Relaxed structures from a DFT study of interstitial H in amorphous In-Si oxide (In:Si = 14:1)

They can include metastable forms and reference structures, such as a clean host or a free molecule. Learned potentials proposed many of the starting structures, and made any amorphous part.

A periodic cell (HIn56O92Si4, charge -1), relaxed in HSE06:
153
Lattice="12.577 0 0 0 12.577 0 0 0 12.577" pbc="T T T"
Si 6.34 4.748 0.019
In 10.958 0.427 0.07
In 0.221 3.532 0.175
In 3.133 9.092 0.315
In 4.349 12.157 0.398
O 3.187 6.676 0.523
O 7.277 1.716 0.615
O 4.956 4.172 0.634
O 7.747 8.625 0.637
In 9.07 2.86 0.695
O 2.192 3.187 0.651
O 1.182 8.781 0.729
O 7.318 11.362 0.696
O 12.361 11.542 0.72
In 1.042 6.764 0.833
O 7.644 4.494 0.898
O 11.307 7.377 0.864
In 11.791 9.48 0.852
O 2.514 11.126 0.881
O 11.997 1.908 1.07
O 4.344 1.602 1.152
O 0.266 5.022 1.655
In 6.011 9.886 1.707
O 9.727 0.899 1.837
In 10.725 5.52 1.757
O 9.89 10.315 1.889
In 4.218 5.631 1.977
O 4.298 8.683 2.126
O 8.966 6.469 2.346
O 5.069 11.74 2.337
In 8.429 11.941 2.319
In 6.036 1.601 2.379
In 8.893 8.473 2.446
In 2.746 2.335 2.508
O 9.769 3.743 2.492
In 1.085 11.378 2.481
O 12.401 9.616 2.921
In 11.19 2.039 2.999
In 7.831 4.91 3.063
O 1.485 7.051 3.103
O 2.16 0.446 3.204
O 3.149 4.333 3.181
O 5.818 6.212 3.236
O 7.48 9.888 3.257
O 6.626 3.296 3.494
O 0.6 2.789 3.586
In 2.962 8.444 3.63
O 12.057 12.518 3.556
O 7.277 0.448 3.678
In 1.14 4.901 3.66
In 10.875 10.692 3.878
O 4.409 1.618 3.988
O 11.692 5.786 3.959
In 12.222 7.834 4.085
O 2.302 10.331 4.07
In 3.871 12.031 4.086
O 10.123 8.485 4.215
Si 5.512 6.554 4.822
O 9.303 11.763 4.813
In 0.776 0.99 4.918
O 10.209 2.483 4.865
O 3.954 7.111 4.93
O 8.564 5.558 5.006
In 8.486 1.344 5.098
In 5.244 3.12 5.138
In 7.276 10.69 5.194
O 5.124 10.83 5.228
In 10.588 5.039 5.535
O 6.48 7.636 5.541
O 5.737 5.134 5.619
O 1.726 5.241 5.732
O 11.87 10.454 5.704
In 8.749 7.629 5.81
O 0.888 8.111 5.76
O 2.388 12.314 5.892
O 1.674 2.536 6.08
In 1.395 10.339 6.126
O 7.039 2.45 6.253
O 12.016 0.74 6.537
O 8.479 9.519 6.541
Si 1.215 3.99 6.646
O 12.165 4.001 6.571
In 10.581 11.799 6.646
In 7.54 4.564 6.71
In 2.65 7.037 6.714
O 10.601 6.879 6.756
O 4.215 3.034 6.929
In 10.79 2.396 6.998
O 7.012 11.699 6.983
O 9.205 0.921 7.132
In 3.043 1.345 7.123
O 3.076 9.298 7.112
O 9.553 4.192 7.176
In 4.734 10.81 7.272
O 7.896 6.593 7.615
In 12.236 8.001 7.559
O 4.822 0.365 7.842
O 4.244 6.287 7.838
In 6.96 0.982 7.914
In 5.986 7.364 7.947
O 0.52 9.936 8.06
O 1.791 4.164 8.15
O 6.021 9.436 8.249
In 8.008 10.407 8.442
O 6.368 4.365 8.524
O 1.409 7.168 8.463
In 4.109 4.221 8.64
O 10.119 11.082 8.553
In 9.621 6.073 8.675
O 2.065 0.824 8.857
O 11.079 2.073 9.054
In 2.25 9.342 9.205
O 11.177 8.282 9.288
O 3.872 10.824 9.316
O 11.383 5.454 9.534
O 7.856 12.304 9.484
In 9.842 0.408 9.683
O 7.222 2.117 9.684
O 8.727 4.304 9.732
In 1.048 5.382 9.742
In 4.002 0.394 9.817
In 0.425 1.515 9.8
Si 7.228 3.722 9.753
In 11.711 10.273 9.799
O 4.235 2.537 10.027
O 5.83 7.447 10.099
O 3.161 5.061 10.367
In 5.363 9.733 10.377
O 11.761 12.358 10.449
In 10.638 3.707 10.474
O 7.576 9.577 10.489
O 0.318 3.471 10.664
O 9.18 6.83 10.669
O 1.053 10.222 10.703
O 3.41 8.506 10.795
O 6.471 4.171 11.11
In 4.18 6.604 11.156
In 11.152 7.239 11.162
O 5.505 12.326 11.171
O 0.493 6.447 11.431
In 7.458 7.507 11.426
In 7.371 0.466 11.529
O 9.806 1.987 11.463
O 2.983 0.532 11.631
O 10.702 9.454 11.644
H 0.695 1.153 11.668
O 9.333 12.091 11.674
In 1.294 11.893 11.833
In 3.712 2.743 11.974
In 8.753 10.184 12.149
O 4.967 9.997 12.426
O 10.69 4.36 12.509
O 6.003 6.343 12.488

A periodic cell (HIn56O92Si4, charge -1), relaxed in r2SCAN:
153
Lattice="12.577 0 0 0 12.577 0 0 0 12.577" pbc="T T T"
In 10.999 0.422 0.03
Si 6.388 4.737 0.036
O 6.069 6.346 0.015
In 0.256 3.581 0.242
In 3.108 9.178 0.227
In 4.312 12.218 0.454
O 7.224 1.72 0.622
O 4.978 4.143 0.582
O 7.324 11.446 0.552
In 9.059 2.815 0.668
O 3.199 6.646 0.667
O 7.687 8.669 0.673
O 2.277 3.516 0.783
O 11.365 7.342 0.847
O 2.52 11.232 0.798
O 12.341 11.486 0.781
O 7.718 4.47 0.869
In 1.057 6.79 0.899
O 1.229 8.84 0.932
In 11.729 9.443 0.915
O 12.221 1.8 1.022
O 4.158 1.632 1.119
In 6.047 9.976 1.598
O 9.778 0.922 1.741
O 0.26 5.039 1.746
In 10.736 5.527 1.783
O 9.836 10.301 1.865
In 4.056 5.335 2.037
O 4.279 8.981 1.991
O 8.951 6.446 2.328
O 5.174 11.883 2.336
In 8.378 12.027 2.256
In 5.933 1.664 2.373
In 2.6 2.259 2.514
O 9.802 3.679 2.495
In 1.075 11.281 2.505
In 8.709 8.457 2.565
In 11.23 1.972 2.969
O 12.342 9.607 2.982
In 7.977 4.775 3.084
O 2.128 0.36 3.206
O 6.216 3.668 3.206
O 1.539 6.984 3.192
O 7.49 10.142 3.197
O 3.19 4.117 3.469
In 3.096 8.36 3.494
O 7.414 0.738 3.571
O 0.601 2.756 3.571
O 4.588 6.686 3.609
O 12.002 12.515 3.586
In 1.121 4.873 3.754
In 10.786 10.7 3.889
O 4.397 1.582 4.017
O 11.704 5.776 4.008
O 2.343 10.24 4.05
In 12.226 7.832 4.12
In 3.892 11.978 4.075
O 10.089 8.493 4.218
O 7.016 7.544 4.483
In 0.771 0.953 4.948
O 10.309 2.489 4.927
In 4.92 3.424 4.904
Si 5.64 6.777 4.869
O 9.277 11.792 4.945
O 8.657 5.344 4.999
In 8.561 1.323 5.192
In 7.295 10.643 5.236
O 5.149 10.783 5.236
O 5.882 5.268 5.494
In 10.638 4.92 5.561
In 8.808 7.56 5.74
O 11.834 10.416 5.713
O 1.859 5.28 5.814
O 0.881 8.115 5.806
O 2.429 12.279 5.837
O 1.753 2.575 6.005
O 4.822 7.58 6.044
In 1.371 10.35 6.114
O 7.052 2.424 6.21
O 12.077 0.712 6.602
O 12.268 4.015 6.628
O 8.407 9.415 6.601
Si 1.318 3.992 6.689
In 7.554 4.455 6.673
In 2.683 7.188 6.66
In 10.627 11.78 6.729
O 4.283 3.123 6.85
O 10.606 6.823 6.76
In 3.192 1.349 6.937
O 7.041 11.691 7.011
In 10.877 2.389 7.078
O 3.018 9.361 7.174
O 9.27 0.926 7.318
O 9.6 4.165 7.27
In 4.707 10.807 7.283
O 7.822 6.563 7.487
In 12.23 7.981 7.578
O 4.826 0.356 7.863
In 6.913 0.998 7.912
In 5.946 7.329 7.987
O 4.059 6.213 8.119
O 0.465 9.966 8.096
O 1.854 4.078 8.222
O 5.969 9.416 8.28
O 6.366 4.372 8.521
O 1.476 7.177 8.492
In 7.993 10.385 8.486
O 2.077 0.799 8.592
In 9.618 6.061 8.648
In 4.129 4.059 8.702
O 10.142 11.152 8.688
H 3.552 6.448 8.914
O 11.198 2.058 9.12
In 2.204 9.317 9.232
O 11.131 8.246 9.277
O 3.817 10.828 9.398
O 7.718 12.271 9.543
O 11.432 5.447 9.556
In 9.754 0.516 9.658
O 7.268 2.14 9.685
In 3.799 0.389 9.795
In 0.645 1.567 9.782
Si 7.252 3.75 9.756
O 8.75 4.332 9.762
In 1.075 5.362 9.781
In 11.689 10.243 9.837
O 4.207 2.487 10.033
O 5.823 7.348 10.127
In 5.331 9.609 10.342
O 3.202 5.036 10.442
In 10.686 3.698 10.481
O 7.582 9.524 10.504
O 0.418 3.427 10.739
O 9.199 6.805 10.663
O 12.077 12.516 10.666
O 3.425 8.407 10.803
O 0.998 10.018 10.803
O 6.464 4.224 11.093
In 11.185 7.201 11.162
O 5.235 0.173 11.288
O 2.285 0.913 11.354
O 9.795 1.998 11.428
In 4.229 6.531 11.38
In 7.271 0.467 11.514
O 0.562 6.453 11.471
In 7.491 7.491 11.456
O 10.716 9.425 11.645
O 9.419 12.077 11.566
In 1.196 11.783 11.827
In 3.606 2.822 11.949
In 8.789 10.194 12.146
O 4.949 10.157 12.309
O 10.745 4.329 12.537

A periodic cell (HIn56O92Si4, charge -1), relaxed in r2SCAN:
153
Lattice="12.577 0 0 0 12.577 0 0 0 12.577" pbc="T T T"
Si 6.338 4.744 0.05
O 6.016 6.349 0.003
In 10.967 0.41 0.07
In 0.214 3.594 0.228
In 3.108 9.144 0.307
In 4.265 12.246 0.427
O 7.218 1.702 0.639
O 4.943 4.167 0.645
O 3.194 6.727 0.593
O 7.31 11.433 0.594
In 9.028 2.816 0.684
O 2.23 3.503 0.732
O 7.653 8.648 0.727
O 1.151 8.826 0.747
O 2.498 11.224 0.815
O 12.314 11.484 0.793
O 7.68 4.467 0.862
In 1.044 6.788 0.936
O 11.334 7.329 0.862
In 11.7 9.432 0.922
O 12.18 1.808 1.02
O 4.158 1.666 1.064
In 5.995 9.997 1.651
O 9.753 0.909 1.783
O 0.228 5.01 1.759
In 10.734 5.506 1.796
O 9.808 10.274 1.891
In 4.075 5.493 2.008
O 4.213 9.018 2.106
O 8.951 6.406 2.28
O 5.125 11.926 2.327
In 8.372 12 2.298
In 5.911 1.634 2.372
In 2.619 2.308 2.477
O 9.799 3.656 2.499
In 1.057 11.318 2.515
In 8.644 8.393 2.647
In 11.233 1.974 2.975
O 12.356 9.596 2.961
In 7.993 4.765 3.103
O 1.528 6.999 3.106
O 2.109 0.421 3.177
O 7.454 10.138 3.227
O 6.316 3.566 3.255
O 3.216 4.204 3.4
O 4.946 6.673 3.476
O 7.359 0.674 3.611
O 0.6 2.768 3.579
O 11.997 12.515 3.594
In 1.117 4.891 3.74
In 3.151 8.375 3.719
In 10.795 10.669 3.89
O 4.356 1.639 3.994
O 11.689 5.786 4.02
O 2.275 10.335 4.046
In 12.264 7.827 4.117
In 3.844 12.017 4.077
O 10.126 8.487 4.228
O 7.315 7.498 4.335
Si 5.911 6.798 4.78
O 10.3 2.463 4.928
In 4.91 3.495 4.856
O 9.265 11.779 4.909
In 0.771 0.961 4.956
O 8.702 5.289 5.018
In 8.543 1.331 5.17
O 5.141 10.857 5.239
In 7.285 10.677 5.252
O 5.996 5.282 5.443
In 10.655 4.917 5.595
O 11.835 10.437 5.715
O 1.771 5.253 5.761
In 8.892 7.599 5.817
O 0.835 8.111 5.848
O 2.428 12.324 5.844
O 1.717 2.564 6.038
O 5.313 7.723 5.979
In 1.378 10.346 6.107
O 7.075 2.417 6.245
In 3.051 7.295 6.253
O 12.058 0.692 6.609
O 8.461 9.472 6.615
Si 1.275 3.998 6.674
O 12.222 3.977 6.664
In 7.566 4.453 6.691
In 10.598 11.761 6.721
O 4.26 3.207 6.8
O 10.631 6.798 6.818
In 3.211 1.402 6.94
In 10.841 2.353 7.081
O 7.007 11.665 7.06
O 3.062 9.398 7.18
O 9.249 0.872 7.282
O 9.59 4.139 7.316
In 4.758 10.833 7.303
O 7.853 6.584 7.508
In 12.295 7.937 7.588
O 4.836 0.401 7.848
In 6.933 1.002 7.92
O 3.943 6.351 7.969
In 5.896 7.269 8.01
O 0.494 9.929 8.087
O 1.81 4.123 8.21
O 5.98 9.406 8.331
O 6.324 4.453 8.528
H 2.404 6.821 8.521
In 7.974 10.366 8.524
O 2.075 0.785 8.57
In 4.053 4.248 8.623
In 9.593 6.028 8.68
O 10.151 11.098 8.695
O 1.493 7.144 8.771
O 11.153 2.006 9.123
In 2.267 9.413 9.227
O 11.261 8.161 9.327
O 3.867 10.886 9.406
O 11.389 5.381 9.587
O 7.757 12.286 9.564
In 9.797 0.436 9.705
O 7.186 2.164 9.661
In 3.817 0.454 9.785
In 0.624 1.499 9.759
Si 7.168 3.768 9.764
O 8.674 4.342 9.814
In 11.696 10.185 9.841
O 4.139 2.564 9.94
In 1.018 5.223 9.871
O 5.83 7.344 10.141
In 5.334 9.634 10.379
In 10.608 3.638 10.482
O 3.152 4.97 10.518
O 7.572 9.532 10.56
O 0.359 3.325 10.735
O 9.182 6.841 10.667
O 12.031 12.505 10.681
O 3.433 8.483 10.813
O 1.007 10.073 10.753
O 6.368 4.199 11.111
In 11.169 7.136 11.214
O 5.252 0.162 11.275
O 2.29 0.875 11.339
In 4.175 6.566 11.254
O 9.72 1.952 11.439
In 7.285 0.447 11.543
In 7.469 7.482 11.499
O 0.467 6.216 11.591
O 10.697 9.396 11.646
O 9.414 12.029 11.615
In 1.177 11.778 11.85
In 3.6 2.925 11.886
In 8.778 10.159 12.222
O 4.931 10.153 12.362
O 10.688 4.295 12.532

A periodic cell (HIn56O92Si4, charge -1), relaxed in HSE06:
153
Lattice="12.577 0 0 0 12.577 0 0 0 12.577" pbc="T T T"
Si 6.339 4.74 0.038
In 10.958 0.395 0.098
In 0.203 3.566 0.23
In 3.107 9.145 0.322
In 4.245 12.245 0.44
O 7.225 1.678 0.645
O 4.937 4.189 0.64
O 3.198 6.712 0.586
O 7.317 11.412 0.622
In 9.022 2.799 0.682
O 2.211 3.435 0.713
O 7.667 8.638 0.73
O 1.146 8.81 0.701
O 11.333 7.323 0.839
O 2.488 11.216 0.819
O 12.314 11.474 0.801
O 7.671 4.449 0.859
In 1.044 6.78 0.907
In 11.707 9.421 0.923
O 12.143 1.809 1.03
O 4.181 1.664 1.073
O 0.231 5.009 1.734
In 5.981 9.993 1.668
O 9.746 0.887 1.803
In 10.735 5.499 1.767
O 9.807 10.256 1.915
In 4.103 5.523 2.014
O 4.203 8.993 2.114
O 8.966 6.394 2.287
O 5.099 11.909 2.331
In 8.379 11.973 2.32
In 5.925 1.625 2.382
In 2.638 2.312 2.483
O 9.806 3.648 2.47
In 1.048 11.336 2.525
In 8.645 8.377 2.662
In 11.227 1.968 2.982
O 12.357 9.591 2.955
In 8.017 4.743 3.099
O 1.504 7.005 3.074
O 2.117 0.429 3.173
O 7.436 10.112 3.244
O 6.35 3.537 3.276
O 3.224 4.219 3.369
O 5.051 6.651 3.445
O 7.356 0.645 3.616
O 0.602 2.767 3.571
O 12.01 12.512 3.594
In 1.112 4.891 3.717
In 3.109 8.382 3.719
In 10.807 10.659 3.901
O 4.36 1.652 3.98
O 11.686 5.783 4.013
O 2.264 10.351 4.043
In 12.262 7.815 4.104
In 3.833 12.027 4.087
O 10.133 8.487 4.242
O 7.378 7.47 4.358
Si 5.96 6.783 4.779
O 10.285 2.429 4.909
In 4.914 3.494 4.852
O 9.261 11.758 4.9
In 0.765 0.97 4.956
O 8.707 5.228 5.012
In 8.535 1.326 5.163
In 7.281 10.693 5.264
O 5.144 10.909 5.265
O 6 5.271 5.449
In 10.658 4.947 5.605
O 1.737 5.232 5.72
O 11.838 10.493 5.721
O 0.789 8.141 5.833
O 2.411 12.338 5.845
In 8.906 7.636 5.851
O 5.39 7.727 5.974
O 1.702 2.555 6.052
In 1.367 10.339 6.101
In 3.142 7.359 6.228
O 7.086 2.411 6.254
O 12.047 0.72 6.598
O 8.437 9.489 6.637
Si 1.255 4 6.654
O 12.202 3.969 6.651
In 7.571 4.445 6.684
In 10.598 11.795 6.721
O 4.247 3.2 6.792
O 10.625 6.806 6.83
In 3.188 1.404 6.959
In 10.822 2.359 7.076
O 7.004 11.676 7.08
O 9.245 0.871 7.248
O 3.068 9.428 7.185
O 9.588 4.145 7.314
In 4.763 10.852 7.321
O 7.864 6.586 7.511
In 12.315 7.924 7.59
O 4.822 0.41 7.862
In 6.932 1.009 7.916
O 3.968 6.374 7.93
In 5.917 7.284 8.014
O 0.503 9.911 8.081
O 1.796 4.157 8.185
O 5.977 9.423 8.347
O 6.321 4.465 8.524
H 2.378 6.817 8.475
In 7.965 10.394 8.539
O 2.071 0.815 8.6
In 4.042 4.26 8.605
In 9.584 6.006 8.684
O 10.167 11.12 8.701
O 1.488 7.143 8.76
O 11.135 1.998 9.122
In 2.27 9.428 9.225
O 11.283 8.158 9.325
O 3.871 10.892 9.415
O 7.169 2.17 9.63
O 11.374 5.369 9.59
O 7.78 12.306 9.583
In 9.812 0.431 9.746
In 3.817 0.464 9.799
In 0.609 1.497 9.778
Si 7.159 3.766 9.753
O 8.667 4.335 9.816
In 11.692 10.165 9.826
In 1.014 5.221 9.866
O 4.107 2.581 9.957
O 5.825 7.372 10.142
In 5.324 9.638 10.391
In 10.601 3.63 10.484
O 3.157 5.015 10.471
O 7.566 9.553 10.571
O 0.355 3.324 10.735
O 9.177 6.857 10.651
O 0.996 10.11 10.718
O 12.025 12.536 10.717
O 3.426 8.498 10.822
O 6.369 4.177 11.11
In 4.171 6.582 11.246
In 11.164 7.135 11.201
O 5.246 0.154 11.294
O 2.302 0.836 11.352
O 9.725 1.949 11.452
In 7.471 7.496 11.49
In 7.277 0.406 11.573
O 0.464 6.236 11.562
O 9.406 12.024 11.646
O 10.699 9.405 11.651
In 3.618 2.907 11.907
In 1.165 11.77 11.859
In 8.782 10.148 12.238
O 4.928 10.145 12.378
O 10.696 4.289 12.52
O 6.03 6.343 12.545

A periodic cell (In56O92Si4), relaxed in r2SCAN:
152
Lattice="12.577 0 0 0 12.577 0 0 0 12.577" pbc="T T T"
Si 6.352 4.742 0.019
In 10.976 0.433 0.077
In 0.228 3.582 0.22
In 3.164 9.081 0.304
In 4.276 12.209 0.422
O 7.233 1.733 0.602
O 4.977 4.152 0.642
O 3.216 6.689 0.569
O 7.713 8.669 0.646
O 7.317 11.429 0.611
In 9.044 2.86 0.696
O 2.228 3.422 0.695
O 1.222 8.82 0.835
O 2.521 11.168 0.799
O 12.349 11.501 0.761
O 7.682 4.514 0.87
In 1.069 6.779 0.881
O 11.336 7.368 0.862
In 11.772 9.455 0.877
O 12.162 1.831 1.039
O 4.21 1.631 1.062
O 0.262 5.048 1.717
In 6.022 9.936 1.66
O 9.741 0.941 1.801
In 10.729 5.53 1.791
O 9.864 10.344 1.856
In 4.234 5.585 2.01
O 4.314 8.768 2.116
In 5.952 1.622 2.336
O 8.96 6.496 2.319
O 5.099 11.819 2.32
In 8.397 11.993 2.298
In 2.683 2.356 2.488
O 9.78 3.736 2.499
In 8.856 8.503 2.459
In 1.066 11.37 2.48
In 11.218 2.047 2.97
In 7.807 4.95 3.047
O 12.362 9.614 2.952
O 1.503 7.045 3.135
O 2.138 0.441 3.167
O 5.846 6.286 3.217
O 7.481 9.982 3.234
O 3.223 4.309 3.306
O 6.499 3.393 3.387
O 7.283 0.552 3.633
O 0.614 2.806 3.565
In 2.971 8.466 3.614
O 12.019 12.539 3.553
In 1.163 4.921 3.702
In 10.835 10.719 3.882
O 4.371 1.629 3.964
O 11.686 5.793 3.973
O 2.284 10.349 4.043
In 12.2 7.841 4.116
In 3.866 12.037 4.077
O 10.082 8.514 4.226
Si 5.563 6.646 4.805
O 9.265 11.802 4.833
In 0.763 0.986 4.92
O 10.241 2.532 4.887
O 3.998 7.183 4.942
In 5.159 3.253 5.029
O 8.559 5.537 4.992
In 8.495 1.374 5.104
In 7.278 10.662 5.224
O 5.121 10.813 5.216
In 10.568 4.957 5.502
O 6.553 7.74 5.487
O 5.754 5.236 5.632
O 11.834 10.432 5.716
O 1.742 5.26 5.776
In 8.78 7.644 5.827
O 0.906 8.127 5.763
O 2.404 12.31 5.837
O 1.685 2.556 6.041
In 1.375 10.36 6.128
O 7.007 2.468 6.204
O 12.001 0.712 6.533
O 12.177 4.003 6.607
O 8.589 9.571 6.604
Si 1.226 3.987 6.667
In 7.543 4.544 6.694
O 10.621 6.84 6.724
In 2.667 7.057 6.701
In 10.546 11.776 6.68
O 4.24 3.094 6.869
In 3.126 1.365 6.999
In 10.81 2.383 7.038
O 6.99 11.676 7.015
O 3.067 9.307 7.114
O 9.186 0.922 7.194
O 9.558 4.18 7.21
In 4.721 10.81 7.277
In 12.23 7.978 7.54
O 7.921 6.6 7.604
O 4.811 0.361 7.849
In 6.917 0.997 7.904
O 4.214 6.292 7.895
In 6.002 7.306 7.97
O 0.488 9.934 8.066
O 1.809 4.122 8.181
O 5.994 9.396 8.243
O 6.378 4.394 8.523
O 1.42 7.167 8.482
In 7.991 10.401 8.488
O 2.027 0.728 8.619
In 4.118 4.22 8.625
In 9.66 6.076 8.674
O 10.168 11.188 8.681
O 11.148 2.038 9.087
In 2.229 9.27 9.193
O 11.107 8.219 9.25
O 3.83 10.814 9.361
O 7.768 12.289 9.535
O 11.432 5.426 9.554
In 9.793 0.499 9.708
O 7.251 2.134 9.668
In 3.814 0.402 9.789
In 0.615 1.547 9.788
Si 7.245 3.743 9.751
O 8.747 4.322 9.756
In 1.075 5.364 9.762
In 11.683 10.214 9.794
O 4.172 2.522 9.955
O 5.85 7.396 10.117
In 5.329 9.627 10.342
In 10.667 3.685 10.479
O 3.177 4.975 10.455
O 7.574 9.554 10.49
O 0.383 3.4 10.713
O 9.204 6.793 10.704
O 0.973 10.006 10.732
O 12.052 12.536 10.696
O 3.42 8.452 10.797
O 6.444 4.183 11.095
O 5.272 0.035 11.245
In 4.202 6.554 11.2
In 11.18 7.203 11.175
O 2.342 0.827 11.366
In 7.279 0.463 11.522
O 9.784 2.003 11.458
O 0.538 6.425 11.466
In 7.484 7.486 11.458
O 10.711 9.438 11.631
O 9.4 12.089 11.609
In 1.208 11.728 11.796
In 3.624 2.893 11.888
In 8.77 10.203 12.134
O 4.967 10.069 12.372
O 10.732 4.353 12.524
O 6.012 6.344 12.527
